DFT results

DFT (r2SCAN) run on CoSi2 [Fm-3m, No. 225], free-standing 0.31 nm thick (111) film, slab of 3 atomic layers cleaved to leave Si 0.77 Å above the underlying Co plane on each face finished: density of states at the Fermi level = 0.392 states/(eV atom)
transition-state theory on RPBE run on single Cu adatom at an A step (with a square microfacet) of fcc Co(111) (remark: the same calculation in r2SCAN+rVV10 missed its lab check on barriers) finished: rate per path of descending the step by a hop (25 °C) = 13000 s⁻¹, rate per path of descending the step by a hop (100 °C) = 560000 s⁻¹, rate per path of descending the step by a hop (250 °C) = 4e+07 s⁻¹, rate per path of descending the step by a hop (400 °C) = 4.2e+08 s⁻¹
ωB97M-V//ωB97X-D3(BJ) run on formation of the Mo(O)H⁺/Cl⁻ ion pair in electron collisions with free Mo(O)HCl molecules (remark: not checked against measurements) finished: thermochemical threshold energy at 0 K = 8.95 eV
r2SCAN-D4//ωB97X-D3(BJ) run on gaseous SnMe3(OiPr), name: isopropoxotrimethyltin (remark: not checked against measurements; the ion is at best metastable) finished: adiabatic electron affinity = -0.12 eV, anion vertical detachment energy = 1.37 eV